Relaxed structures from a DFT study of Al on Si's site near the interface of SiO2 on the polar faces of 4H-SiC

They can include metastable forms and reference structures, such as a clean host or a free molecule. Learned potentials proposed many of the starting structures, and made any amorphous part.

A periodic cell (AlC182H16O126Si239, charge +1), relaxed in HSE06:
564
Lattice="10.6704 11.089 0 -11.524 11.089 0 -0.8096 0.6209 25.9901" pbc="T T T"
C -1.635 17.118 0.174
C 4.03 4.611 0.506
C 3.648 15.715 0.505
C -7.902 7.637 0.647
C 3.152 7.627 0.62
C 0.965 5.303 0.732
C 6.043 6.817 0.692
C -4.93 6.86 0.711
C -2.82 9.031 0.71
C 8.329 9.081 0.685
C 7.543 12.138 0.741
C -6.607 12.706 0.656
C 4.51 12.721 0.662
C 0.626 16.326 0.678
O -2.804 16.836 0.686
C 1.881 2.387 0.773
C -1.081 3.057 0.799
C -1.909 6.068 0.813
C 0.178 8.292 0.811
C -5.782 9.818 0.799
C 5.32 9.807 0.788
C -8.75 10.6 0.772
C 2.323 10.559 0.766
C -0.671 11.205 0.776
C 10.442 11.228 0.772
C -3.568 12.132 0.755
C 1.459 13.46 0.77
C -1.528 14.143 0.813
C -4.585 14.912 0.805
C 6.613 14.976 0.785
C -0.14 19.512 0.778
Si 2.742 5.852 1.173
Si -7.911 13.98 1.243
Si 3.207 13.978 1.246
Si 2.402 16.953 1.206
Si 4.851 8.076 1.337
Si 1.891 8.816 1.345
Si -4.057 10.314 1.291
Si 7.054 10.325 1.279
Si -5.848 16.207 1.311
Si 5.328 16.216 1.304
Si 0.605 3.585 1.399
Si -2.354 4.321 1.4
Si -0.226 6.586 1.446
Si -3.233 7.319 1.359
Si -6.192 8.088 1.351
Si -9.124 8.886 1.367
Si -1.115 9.496 1.387
Si -7.05 11.046 1.381
Si 4.045 11.035 1.37
Si 1.041 11.74 1.395
Si -10.058 11.768 1.396
Si -4.978 13.209 1.385
Si 6.176 13.263 1.361
Si 0.187 14.644 1.409
Si -2.921 15.196 1.446
Si -0.412 17.821 1.354
Al -3.795 18.468 1.392
Si -1.529 20.632 1.386
Si -1.894 12.424 1.521
Si 9.21 12.464 1.509
C 2.751 5.842 3.127
C 2.338 16.933 3.131
C -3.215 7.317 3.239
C -6.208 8.072 3.229
C 4.878 8.07 3.224
C -9.175 8.814 3.241
C 1.908 8.803 3.233
C -4.057 10.31 3.204
C 7.042 10.306 3.197
C 4.04 11.032 3.246
C 6.173 13.237 3.243
C -7.904 13.982 3.169
C 3.198 13.986 3.166
C -5.807 16.193 3.208
C 5.307 16.198 3.2
C -0.654 17.665 3.186
C 0.621 3.609 3.273
C -2.358 4.356 3.269
C -0.219 6.571 3.296
C -1.094 9.519 3.265
C -7.056 11.033 3.256
C -10.05 11.759 3.271
C 1.045 11.755 3.268
C -1.92 12.471 3.345
C 9.18 12.477 3.341
C -4.937 13.226 3.26
C 0.197 14.698 3.263
C -2.803 15.441 3.251
C -3.639 18.393 3.313
C -1.513 20.615 3.259
Si 2.342 4.126 3.828
Si 4.443 6.342 3.833
Si -4.494 8.568 3.848
Si 4.89 14.472 3.849
Si 1.926 15.211 3.828
Si 4.04 17.431 3.837
Si 1.083 18.169 3.839
Si 0.213 1.897 3.931
Si -0.649 4.844 3.9
Si -3.652 5.592 3.861
Si 1.499 7.071 3.856
Si -1.51 7.801 3.896
Si 6.595 8.566 3.854
Si -7.475 9.308 3.884
Si 3.609 9.304 3.871
Si 0.623 10.02 3.887
Si -2.367 10.74 3.914
Si 8.729 10.752 3.905
Si -5.352 11.505 3.885
Si 5.75 11.512 3.866
Si -8.336 12.267 3.869
Si 2.765 12.263 3.863
Si -0.211 12.977 3.93
Si -3.234 13.698 3.912
Si 7.876 13.721 3.897
Si -6.223 14.472 3.86
Si -1.078 15.936 3.855
Si -4.104 16.69 3.874
Si -1.948 18.901 3.878
Si 0.197 21.122 3.889
C 2.346 4.124 5.737
C -3.653 5.595 5.748
C 4.454 6.342 5.733
C 1.496 7.072 5.748
C -4.503 8.564 5.742
C 6.587 8.568 5.747
C 4.888 14.469 5.744
C 1.919 15.214 5.728
C -1.083 15.947 5.736
C 4.03 17.432 5.731
C 1.062 18.159 5.727
C 0.203 1.896 5.8
C -0.652 4.848 5.774
C -1.51 7.806 5.774
C -7.485 9.301 5.768
C 3.608 9.303 5.762
C 0.623 10.028 5.776
C -2.37 10.752 5.786
C 8.727 10.751 5.781
C -5.351 11.5 5.767
C 5.746 11.504 5.755
C -8.337 12.26 5.766
C 2.76 12.261 5.759
C -0.224 12.987 5.795
C -3.226 13.719 5.776
C 7.872 13.719 5.773
C -6.213 14.465 5.752
C -4.086 16.672 5.756
C -1.924 18.894 5.76
C 0.199 21.12 5.776
Si 0.643 3.628 6.386
Si -2.366 4.359 6.377
Si 2.764 5.843 6.388
Si -0.212 6.577 6.375
Si -3.228 7.325 6.368
Si -6.207 8.065 6.379
Si 4.884 8.066 6.378
Si 1.91 8.796 6.393
Si -1.082 9.528 6.405
Si -4.078 10.273 6.407
Si 7.017 10.277 6.402
Si -7.059 11.025 6.402
Si 4.04 11.024 6.393
Si -10.04 11.758 6.41
Si 1.059 11.755 6.406
Si -1.941 12.48 6.392
Si 9.154 12.482 6.39
Si -4.941 13.223 6.387
Si 6.162 13.224 6.38
Si -7.912 13.98 6.395
Si 3.19 13.979 6.388
Si 0.213 14.722 6.371
Si -2.796 15.451 6.372
Si -5.798 16.196 6.37
Si 5.307 16.197 6.364
Si 2.338 16.932 6.378
Si -0.642 17.668 6.366
Si -3.656 18.414 6.355
Si 1.482 19.887 6.388
Si -1.508 20.619 6.4
C -0.209 6.581 8.247
C -3.233 7.332 8.239
C 0.218 14.72 8.246
C -2.787 15.446 8.244
C -5.798 16.2 8.246
C 5.302 16.201 8.242
C -0.635 17.669 8.237
C -3.658 18.422 8.23
C 0.647 3.628 8.259
C -2.364 4.357 8.25
C 2.761 5.841 8.281
C -6.207 8.064 8.267
C 4.887 8.064 8.267
C -9.188 8.794 8.274
C 1.909 8.797 8.279
C -1.083 9.534 8.284
C -4.08 10.279 8.291
C 7.016 10.281 8.288
C -7.061 11.02 8.291
C 4.037 11.021 8.285
C -10.043 11.758 8.294
C 1.054 11.76 8.289
C -1.945 12.48 8.257
C 9.152 12.479 8.258
C -4.941 13.214 8.262
C 6.156 13.215 8.258
C -7.909 13.974 8.288
C 3.188 13.975 8.281
C 2.333 16.932 8.271
C -1.51 20.623 8.279
Si -1.931 6.114 8.827
Si -1.481 14.195 8.847
Si -4.53 14.947 8.835
Si 6.567 14.946 8.836
Si -2.359 17.205 8.821
Si -1.054 3.104 8.851
Si 1.055 5.346 8.914
Si -4.93 6.83 8.891
Si -7.906 7.565 8.915
Si 3.191 7.565 8.919
Si 0.201 8.3 8.903
Si -2.797 9.044 8.907
Si -5.786 9.783 8.927
Si 5.31 9.784 8.923
Si -8.764 10.522 8.917
Si 2.334 10.522 8.915
Si -11.76 11.266 8.909
Si -0.661 11.265 8.909
Si -3.647 12.006 8.92
Si 7.449 12.007 8.918
Si -6.641 12.741 8.945
Si 4.458 12.741 8.94
Si -9.613 13.49 8.929
Si 1.484 13.491 8.919
Si -7.49 15.697 8.922
Si 3.609 15.698 8.915
Si 0.628 16.435 8.907
Si -5.357 17.921 8.887
Si -0.227 19.389 8.898
Si -3.226 20.135 8.902
C -1.043 3.092 10.707
C -1.933 6.12 10.671
C -1.469 14.182 10.703
C -4.539 14.936 10.681
C 6.557 14.936 10.683
C -2.36 17.209 10.666
C 1.053 5.341 10.819
C -4.93 6.83 10.783
C -7.903 7.567 10.816
C 3.194 7.567 10.82
C 0.195 8.294 10.789
C -2.8 9.044 10.796
C -5.787 9.783 10.826
C 5.31 9.784 10.824
C -8.769 10.523 10.801
C 2.329 10.524 10.8
C -11.765 11.273 10.796
C -0.667 11.274 10.795
C -3.644 12.011 10.824
C 7.452 12.012 10.824
C -9.615 13.498 10.83
C 1.481 13.5 10.822
C -7.485 15.697 10.824
C 3.612 15.698 10.817
C 0.626 16.431 10.812
C -5.356 17.919 10.781
C -0.232 19.382 10.785
C -3.228 20.134 10.793
C -6.643 12.739 10.868
C 4.454 12.739 10.864
Si -2.364 4.353 11.09
Si -2.79 15.443 11.088
Si -5.325 5.092 11.386
Si -0.257 6.56 11.397
Si -3.214 7.298 11.388
Si -9.2 8.798 11.416
Si 1.898 8.799 11.417
Si -1.082 9.542 11.394
Si -4.076 10.279 11.44
Si 7.02 10.28 11.439
Si -10.052 11.764 11.407
Si 1.046 11.765 11.403
Si 6.179 13.253 11.45
Si -5.751 16.182 11.387
Si 2.338 16.932 11.449
Si -0.684 17.649 11.392
Si -3.641 18.388 11.385
Si -1.51 20.63 11.392
Si -1.51 1.425 11.454
Si 0.604 3.621 11.458
Si 2.765 5.843 11.454
Si -6.195 8.059 11.463
Si 4.902 8.06 11.463
Si -7.075 10.998 11.481
Si 4.022 10.998 11.479
Si -1.936 12.515 11.452
Si -4.917 13.254 11.45
Si -7.923 13.99 11.502
Si 3.174 13.991 11.496
Si 0.178 14.711 11.452
C -2.358 4.337 12.812
C -2.784 15.426 12.81
C -5.28 5.081 13.264
C -0.286 6.53 13.295
C -3.196 7.267 13.28
C -9.22 8.795 13.287
C 1.878 8.795 13.288
C -1.081 9.557 13.26
C -4.078 10.28 13.325
C 7.019 10.28 13.325
C -10.049 11.766 13.262
C 1.049 11.767 13.257
C -5.706 16.17 13.264
C 2.357 16.947 13.35
C -0.712 17.619 13.29
C -3.623 18.356 13.277
C -1.508 20.645 13.259
C -1.515 1.451 13.426
C 0.563 3.624 13.407
C 2.784 5.858 13.355
C -6.179 8.054 13.402
C 4.919 8.054 13.402
C -7.078 10.98 13.402
C 4.018 10.979 13.398
C -1.942 12.541 13.423
C -4.903 13.267 13.378
C 6.193 13.267 13.378
C 0.136 14.715 13.4
C -7.942 14.01 13.462
C 3.154 14.011 13.455
Si -0.905 4.791 13.842
Si -3.46 5.435 13.788
Si -1.502 7.813 13.843
Si -1.33 15.881 13.838
Si -3.885 16.524 13.786
Si -1.928 18.902 13.841
Si -2.743 2.88 13.87
Si -6.544 6.297 13.916
Si 4.555 6.297 13.918
Si 1.42 7.071 13.892
Si -10.481 10.044 13.879
Si 0.617 10.046 13.877
Si -2.368 10.774 13.925
Si 8.728 10.773 13.925
Si -3.168 13.97 13.868
Si 0.993 18.159 13.887
Si 0.222 1.872 13.99
Si 2.244 4.196 14.039
Si -4.433 8.525 13.957
Si 6.664 8.525 13.956
Si -7.544 9.214 14.03
Si 3.554 9.214 14.029
Si -5.355 11.519 13.964
Si 5.74 11.519 13.963
Si -8.365 12.235 13.962
Si 2.733 12.236 13.955
Si -0.204 12.963 13.984
Si -6.176 14.504 13.958
Si 4.92 14.504 13.956
Si 1.817 15.285 14.034
C -2.379 4.405 15.128
C -2.803 15.495 15.126
H 1.261 7.144 15.339
H 0.833 18.229 15.334
O -6.314 6.16 15.544
O 4.791 6.16 15.546
O -1.558 7.945 15.472
O -10.431 10.21 15.523
O 0.667 10.216 15.52
O -1.985 19.031 15.47
O 0.421 1.653 15.65
O -4.105 8.562 15.586
O 6.992 8.56 15.586
O -7.779 8.939 15.646
O 3.322 8.936 15.645
O -2.362 10.513 15.554
O 8.736 10.51 15.554
O -5.461 11.539 15.579
O 5.625 11.539 15.578
O -8.578 12.114 15.591
O 2.52 12.119 15.584
O -0.005 12.749 15.643
O -6.012 14.719 15.587
O 5.078 14.719 15.585
O 1.556 15.576 15.648
O 1.985 4.486 15.653
Si -2.61 9.004 16.121
Si -3.036 20.09 16.12
H -2.397 4.446 16.213
Si -10.003 11.629 16.214
Si 1.096 11.636 16.207
H -2.819 15.535 16.211
Si -6.346 16.002 16.514
Si 4.746 16.002 16.513
H -0.717 1.759 17.089
Si 2.392 5.135 17.089
O 2.436 6.749 17.086
Si -8.031 8.247 17.106
Si 3.065 8.247 17.106
Si -5.311 11.843 17.144
Si 5.769 11.854 17.141
H -1.135 12.861 17.078
Si 1.96 16.227 17.083
O 2.006 17.841 17.082
O -4.081 12.869 17.33
O 7.002 12.877 17.321
O -7.653 15.657 17.397
O 3.437 15.659 17.396
O -4.843 5.28 17.648
O -2.349 8.95 17.688
O -6.644 12.555 17.741
O 4.437 12.577 17.732
O -5.266 16.364 17.654
O -2.777 20.034 17.688
O -6.576 8.192 17.791
O 4.518 8.196 17.796
O -9.89 11.486 17.816
O 1.21 11.499 17.808
O -1.103 1.545 17.947
O -5.041 10.411 17.86
O 6.038 10.425 17.865
O -1.509 12.654 17.944
O 2.062 9.099 18.049
O -9.029 9.093 18.06
O 1.498 4.587 18.321
O 1.059 15.687 18.315
Si -2.922 13.252 18.385
Si 8.16 13.255 18.38
O -2.395 3.786 18.506
O -2.821 14.873 18.527
Si -5.53 9.072 18.632
Si 5.557 9.084 18.639
O -2.157 6.487 18.709
O -2.599 17.573 18.717
Si -2.717 7.993 18.931
Si -9.629 10.316 18.933
Si 1.459 10.322 18.919
Si -3.151 19.083 18.933
O -4.328 8.074 19.033
O -4.759 19.181 19.044
Si -6.988 13.307 19.138
Si 4.102 13.326 19.133
Si -5.235 5.05 19.243
Si -5.674 16.13 19.245
O -8.552 13.684 19.267
O 2.541 13.718 19.288
O -6.068 14.578 19.42
O 5.03 14.59 19.418
Si -2.416 5.08 19.48
Si -2.858 16.17 19.494
Si 1.871 3.703 19.64
O 0.051 10.021 19.642
Si 1.431 14.821 19.644
H -6.281 5.954 19.713
H -6.722 17.032 19.711
O -0.36 21.103 19.669
O -3.345 12.548 19.781
O 7.721 12.562 19.776
O -6.24 9.557 19.986
O 4.845 9.566 19.992
O -3.891 5.237 20.125
O 2.488 10.668 20.142
O -4.334 16.324 20.136
O 0.512 3.007 20.179
O -8.594 10.655 20.154
O 0.078 14.121 20.197
O -2.067 8.604 20.263
O -6.576 12.254 20.283
O 4.512 12.263 20.266
O -2.485 19.682 20.265
O -1.327 4.855 20.645
Si -7.046 10.765 20.661
Si 4.032 10.78 20.651
O -1.776 15.956 20.673
Si -1.011 9.689 20.809
Si -1.452 20.788 20.812
O 2.429 4.64 20.869
O 1.96 15.785 20.869
Si -0.529 3.598 21.283
O -1.844 10.982 21.321
O 9.226 10.985 21.298
Si -2.851 12.25 21.279
Si 8.225 12.262 21.272
Si -0.967 14.699 21.297
O -1.573 2.463 21.732
O 1.06 6.685 21.754
O -1.998 13.555 21.751
O 0.554 17.791 21.822
O -0.233 9.009 22.059
O -0.706 20.125 22.097
Si 1.65 5.23 22.166
O -6.583 10.677 22.215
O 4.472 10.71 22.208
O -4.175 12.022 22.208
O 6.905 12.027 22.205
Si 1.201 16.345 22.187
O 0.403 4.211 22.48
O -0.049 15.324 22.51
Si 0.21 7.632 22.751
Si -0.245 18.777 22.814
Si -5.476 11.518 23.057
Si 5.612 11.502 23.051
O -1.11 6.797 23.225
O -1.571 17.984 23.406
O 2.531 5.468 23.505
O 2.124 16.583 23.495
O -6.298 12.644 23.847
O 4.826 12.608 23.907
O 1.177 7.918 24.024
O -2.261 4.467 24.127
O 0.738 19.058 24.071
O 6.155 10.526 24.209
O 3.717 14.779 24.235
O -2.681 15.612 24.211
O -1.318 2.045 24.33
O -6.012 5.996 24.32
O -7.144 8.192 24.285
O -4.407 8.247 24.301
O 3.97 8.222 24.257
O 2.381 10.126 24.341
O -4.93 10.648 24.295
O 0.002 11.279 24.348
O -1.776 13.143 24.347
O -7.369 14.788 24.253
O -6.457 17.08 24.313
O -2.795 21.478 24.334
O -8.679 10.146 24.372
O -2.385 10.394 24.358
O -11.081 11.247 24.361
O -8.9 12.697 24.369
O 2.209 12.682 24.385
O -4.735 19.229 24.426
Si -1.498 5.881 24.488
Si -7.85 16.254 24.611
Si 3.269 16.255 24.597
Si -1.752 16.907 24.577
Si -5.764 7.514 24.833
Si -8.624 8.591 24.787
Si 2.461 8.57 24.757
Si -3.779 9.678 24.845
Si 7.344 9.669 24.847
Si -7.439 13.29 24.758
Si 3.667 13.285 24.771
Si 5.312 7.502 24.851
Si -9.582 11.347 24.92
Si 1.505 11.331 24.914
Si -1.463 11.639 24.903
Si 9.644 11.643 24.898
Si -2.287 3.126 25.065
Si -2.746 14.205 25.082
O -0.094 5.668 25.312
O -0.268 16.679 25.253
O -2.535 6.767 25.373
O -4.095 13.246 25.37
O 7.047 13.214 25.354
H 0.989 3.017 25.67
H -4.835 4.496 25.681
H -0.651 8.863 25.707
H 4.479 10.44 25.685
H -6.618 10.452 25.697
H 0.573 14.087 25.666
H -5.337 15.514 25.703
H -0.965 20.124 25.674
